Compound, Space group, Case, Functional, Volume [Å³/atom]
Ga3AlN2P2, "Cmm2, orthorhombic", under biaxial strain of +3.6% in the (001) plane, GGA-PBE, 16.5